r2SCAN run on Ba3ScB9O18 [P63/m] finished: calculated band gap = 6.0 eV
r2SCAN run on BaZn2Si2O7 [Cmcm] finished: calculated band gap = 4.0 eV
HSE06 run on LuV0.25Rh0.75O3 [Pnma], randomly mixed alloy finished: calculated band gap = 2.2 eV
HSE06 run on Bi0.75Sb0.25O2 [C2/c], random alloy finished: calculated band gap = 2.0 eV
HSE06 run on Lu2Ru1.75Sn0.25O7 [Fd-3m], random alloy finished: calculated band gap = 1.7 eV
HSE06 run on Hf0.875Nb0.125O2 [P21/c], randomly mixed alloy finished: calculated band gap = 1.9 eV
HSE06 run on Gd2Si0.5Ge0.5O5 [P21/c], randomly mixed alloy finished: calculated band gap = 6.0 eV
HSE06 run on PbTe0.257S0.743 [Fm-3m], randomly mixed alloy finished: calculated band gap = 0.9 eV